First-principles data

At the r²SCAN + Landauer transport level, H at the Σ5 (310)[001] symmetric tilt grain boundary in fcc Cu (interstitial, 1.24 solute atoms per nm²) (remark: this method missed its lab check on pure metals' clean boundaries; may not be converged) shows a segregation-induced change in GB specific resistance of 0.019 fΩ m², a specific resistance of 0.171 fΩ m², a 1 − T̄ (T̄ = mean electron transmission probability) of 16.4 % and a specific Landauer conductance (per unit area) of 0.9564 ×10¹⁵ S/m².